Calculated properties

r2SCAN, from the optical spectrum predicts that Bi$_{2}$CoO$_{6}$ (space group P321, #150) has a plasma frequency of the conduction electrons of 1.35 eV.

r2SCAN predicts that Fe9Ir3B4 (space group Pm) has a calculated density of 11.03 g/cm^3, an energy relative to competing phases of 44 meV/atom, an atomization energy per atom of 5.69 eV per atom and an electronic DOS g(E$_{F}$) of 0.50 per eV per atom.